Computed values

SrAu2InSn [Imm2, no. 44] by PET-OMat-S (machine-learned potential) → wavenumber of the lowest-lying optical phonon at the Brillouin zone centre (negative if imaginary) 12.65 cm^-1
Ca3Al2S6 [R3, no. 146] by DFT (r2SCAN) → ε(0) 8.1